Formula; Symmetry; Case; Method; IP [eV]
CsRb4I5; Immm; (100) surface, 7.8 Å film; GGA-PBEsol; 5.08